Computed values

* Ru4GeSi3 (R3): MACE-MPA-0 (machine-learned potential) G_VRH 107.3 GPa, VRH-averaged elastic modulus E 266.1 GPa, elastic stiffness constant C11 341.6 GPa, elastic stiffness constant C12 110.5 GPa, elastic stiffness constant C13 73.27 GPa, elastic stiffness constant C33 341.3 GPa
* Co9Ag (Amm2): PET-OMat-S (machine-learned potential) bulk modulus B 162 GPa